Simulation summary

formula  space group  case  theory  remark  ΔEf [eV]
In12SnBi3  P4/mmm  neutral In vacancy (site 4 of 5), 32-atom cell, from the pure elements  DFT-PBEsol  -  0.33
HfTi5N6  P4/mmm  neutral Ti on the Hf site (TiHf), 48-atom cell, chemical potentials of the pure elements  hybrid DFT (HSE06)  doubtful: it includes the strain energy of another functional's geometry  -0.21
BaAlGeF  P4/nmm  neutral Ba interstitial (Ba_i), 32-atom cell, chemical potentials of the pure elements  DFT-PBEsol  doubtful  2.82
Hf5In  P4/mmm  neutral He at an interstitial site (He_i), 24-atom cell, In-rich growth conditions  PET-OMat-S (machine-learned potential)  -  1.10